Calculated properties

1. formation of RuH(C<sub>6</sub>H<sub>6</sub>)(OH) from Ru(C<sub>6</sub>H<sub>6</sub>) and H<sub>2</sub>O by gas-phase oxidative addition: transition-state theory with Eckart tunneling on ωB97M-V//ωB97X-D3(BJ) (ωB97X-V for some structures) (remark: this method missed its lab check on rates; needs a change of spin, so may be far slower; may be far slower at low pressure) log10 of the rate constant in cm³ molecule⁻¹ s⁻¹ (100 °C, singlet path, high-pressure limit) -17.6, log10 of the rate constant in cm³ molecule⁻¹ s⁻¹ (200 °C, singlet path, high-pressure limit) -16.7, log10 of the rate constant in cm³ molecule⁻¹ s⁻¹ (300 °C, singlet path, high-pressure limit) -16.1, log10 of the rate constant in cm³ molecule⁻¹ s⁻¹ (400 °C, singlet path, high-pressure limit) -15.6
2. D0a NbNi<sub>3</sub>, at the r2SCAN equilibrium geometry, lattice constants ordered a < c < b: r²SCAN + Boltzmann transport with a constant mean free path (remark: this method missed its lab check; a component's sign depends on the scattering that is assumed; so anisotropic that a polycrystal's value can lie far from the mean) ordinary weak-field Hall coefficient at 295 K (negative if electron-like) (field along a) 2.17 ×10⁻¹⁰ m³/C, ordinary weak-field Hall coefficient at 295 K (negative if electron-like) (field along b) 3.72 ×10⁻¹⁰ m³/C, ordinary weak-field Hall coefficient at 295 K (negative if electron-like) (field along c) -0.316 ×10⁻¹⁰ m³/C, ordinary weak-field Hall coefficient at 295 K (negative if electron-like) (averaged over directions) 1.86 ×10⁻¹⁰ m³/C
3. 4H-SiC (P63mc), Gd on Si's site, 4H polytype, quasi-cubic (k) Si site, charge -1, no free-carrier scattering, 1e20 defects/cm³, averaged over directions: HSE06 (partly with r²SCAN force constants) + T-matrix and Boltzmann transport (remark: the same calculation in r2SCAN missed its lab check on dopants that give free carriers; from a small supercell, whose images affect the defect strongly) lattice thermal conductivity at 300 K (with only the defect's mass change) 157 W/(m K)
4. gas-phase ligand-exchange reaction InF<sub>3</sub> + BH<sub>3</sub> → InHF<sub>2</sub> + BH<sub>2</sub>F: PBE0-D3(BJ)//ωB97X-D3(BJ) (remark: not checked against measurements) reaction enthalpy at 298 K -137.6 kJ/mol
5. H-covered GaN(0001), with one Al atom in the nearest like top site that isn't bonded to the site, reaction H* + H* → H2(g) (recombinative desorption) at two neighbouring top atoms (Ga-H and Ga-H), 0.75 ML H coverage, 1.05 nm² surface cell: transition-state theory on rev-vdW-DF2//r²SCAN+rVV10 (remark: r2SCAN+rVV10 missed its lab check on barriers) log10 of the rate constant of crossing the barrier in s⁻¹ (700 °C) 2.2, log10 of the rate constant of crossing the barrier in s⁻¹ (900 °C) 4.4, log10 of the rate constant of crossing the barrier in s⁻¹ (1100 °C) 5.9
6. Ge, N at a substitutional site, at the measured lattice, charge 0, spin 1/2, about C3v symmetry, nucleus: Ge with 4 Ge at 2.45 to 2.46 Å, 8.26 Å from the atom with the most spin, mean of 6 alike: hybrid DFT (HSE06) (remark: probably depends on the cell's size; sensitive to the k-mesh; rough, as it's sensitive to the k-mesh; the isotropic part lacks core polarization) principal ⁷³Ge hyperfine value (smallest in size) -7.68 MHz, principal ⁷³Ge hyperfine value (middle in size) -7.86 MHz, principal ⁷³Ge hyperfine value (largest in size) -8.34 MHz
7. non-crystalline InGaZnO<sub>4</sub>, O atom (bonded to 2 In and 2 Zn; 2.92 Å from the defect) at an O vacancy holding two H (charge +2; as one H on metal and a hydroxyl; the missing O was bonded to 3 In and 1 Zn; nearest metals Zn at 1.7 Å, In at 2.2 Å, In at 2.3 Å, In at 2.5 Å and Zn at 3.0 Å): HSE06 on r²SCAN geometries (remark: such values missed their lab check; a learned potential made the glass) quadrupole coupling C_Q of ¹⁷O -2.85 MHz
8. Ti(OMe)4 adsorbed on Si(100)-(2×1), with one OH and one H on each dimer, and every OH on the same side of the row, coverage 0.85 per nm², reacted: TiC4H13O5 (with OH from the surface, on Si): r²SCAN+rVV10 (remark: not checked against measurements; counts from the monomer, though the vapour can be largely dimers; other products may be lower) reactive adsorption energy from the gas (negative if exothermic) -1.12 eV